Calculated properties

* ordered Cu2MgSi0.5Ge0.5S4 (Amm2): SevenNet-l3i5 (machine-learned potential) Voigt–Reuss–Hill shear modulus 24.42 GPa, isotropic Young's modulus in the Voigt–Reuss–Hill (VRH) scheme 65.66 GPa, Hill-averaged Poisson ratio 0.344, polycrystalline longitudinal elastic wave velocity vl 5.387 km/s, polycrystalline transverse sound velocity 2.624 km/s, Debye temperature ΘD from the average sound velocity 327.1 K
* Ag2MgSnSTe3 (Cc), using the Ag2CdSnSTe3 cell parameters: PBEsol Voigt–Reuss–Hill shear modulus 13.17 GPa, isotropic Young's modulus in the Voigt–Reuss–Hill (VRH) scheme 35.72 GPa, Hill-averaged Poisson ratio 0.356, polycrystalline longitudinal elastic wave velocity vl 3.330 km/s, polycrystalline transverse sound velocity 1.575 km/s, Debye temperature ΘD from the average sound velocity 169.3 K
* CoTeBr (P3m1), using the RhTeBr cell parameters: LDA Voigt–Reuss–Hill shear modulus 15.38 GPa, isotropic Young's modulus in the Voigt–Reuss–Hill (VRH) scheme 36.69 GPa, stiffness matrix element C11 96.24 GPa, stiffness matrix element C12 24.20 GPa, stiffness matrix element C13 6.42 GPa
* CaPuO4 (R-3m): PET-OMat-S (machine-learned potential) Voigt–Reuss–Hill shear modulus 47.63 GPa, isotropic Young's modulus in the Voigt–Reuss–Hill (VRH) scheme 127.1 GPa, stiffness matrix element C11 182.1 GPa, stiffness matrix element C12 121.3 GPa, stiffness matrix element C13 85.40 GPa, stiffness matrix element C33 200.1 GPa
* La2ScInO6 (C2/m): SevenNet-l3i5 (machine-learned potential) Voigt–Reuss–Hill shear modulus 60.20 GPa, isotropic Young's modulus in the Voigt–Reuss–Hill (VRH) scheme 158.2 GPa, Hill-averaged Poisson ratio 0.314, polycrystalline longitudinal elastic wave velocity vl 5.938 km/s, polycrystalline transverse sound velocity 3.093 km/s, Debye temperature ΘD from the average sound velocity 426.7 K
* ZnCu7 (Fm-3m): SevenNet-0 (machine-learned potential) Voigt–Reuss–Hill shear modulus 33.57 GPa, isotropic Young's modulus in the Voigt–Reuss–Hill (VRH) scheme 93.20 GPa, stiffness matrix element C11 164.3 GPa, stiffness matrix element C12 125.7 GPa, stiffness matrix element C44 48.66 GPa, Hill-averaged Poisson ratio 0.388
* YTeS (Cm): PBEsol Voigt–Reuss–Hill shear modulus 22.96 GPa, isotropic Young's modulus in the Voigt–Reuss–Hill (VRH) scheme 59.73 GPa, Hill-averaged Poisson ratio 0.301, polycrystalline longitudinal elastic wave velocity vl 4.015 km/s, polycrystalline transverse sound velocity 2.143 km/s
* NaIn4I5 (R-3m): PET-OMat-S (machine-learned potential) Voigt–Reuss–Hill shear modulus 5.76 GPa, isotropic Young's modulus in the Voigt–Reuss–Hill (VRH) scheme 15.19 GPa, stiffness matrix element C11 19.67 GPa, stiffness matrix element C12 8.49 GPa, stiffness matrix element C13 12.26 GPa, stiffness matrix element C33 20.93 GPa